Computed values

With r2SCAN, we obtain for CoSn8 in P-62m, hexagonal a minimum Co–Sn interatomic distance of 2.73 Å and a dNN(Sn–Sn) of 3.18 Å.